Computed values

Ta7Fe9Sb8 in P-42m / r2SCAN meta-GGA / enthalpy of formation: -0.1 eV per atom
CuAlSiO4 in R-3 / r²SCAN+U / enthalpy of formation: -2.6 eV per atom
CaAgI3 in C2/m / r2SCAN meta-GGA / enthalpy of formation: -1.2 eV per atom
TlSbS4 in Pcca / r²SCAN+rVV10 / enthalpy of formation: -0.2 eV per atom
BeB7P8 in F-43m / r2SCAN meta-GGA / enthalpy of formation: -0.4 eV per atom
Y2ScS3 in P63/mmc / r2SCAN meta-GGA / enthalpy of formation: -2.2 eV per atom
MnFeNi6 in P4/mmm / r2SCAN meta-GGA / enthalpy of formation: -0.1 eV per atom
Mg3N2 (magnesium nitride) in Pbcn / r2SCAN meta-GGA / enthalpy of formation: -0.8 eV per atom; vs lab value: Mg3N2 (Ia-3): formation enthalpy -110.7 kcal/mol, or -0.9601 eV/atom (from heat of explosion of lead azide-metal powder mixtures, explosion calorimetry)